First-principles data

We ran r2SCAN+rVV10 on a free-standing Hf0.5Zr0.5O2 slab (parent phase: antipolar orthorhombic Pbca, orientation: (010), cation layers: 6) (indexed on a 10.0 × 5.2 × 5.1 Å cell, Hf and Zr in alternate planes, with 2 × (O replaced by NH) on each face per 51 Å² cell) (remark: not checked against measurements; sensitive to the arrangement of H) and found that its cation interlayer distance d_1,2, counted from the higher-vacuum-level face is 2.457 Å, its cation interlayer distance d_2,3, counted from the higher-vacuum-level face is 2.633 Å, its cation interlayer distance d_3,4, counted from the higher-vacuum-level face is 2.623 Å, its cation interlayer distance d_4,5, counted from the higher-vacuum-level face is 2.635 Å and its cation interlayer distance d_5,6, counted from the higher-vacuum-level face is 2.449 Å.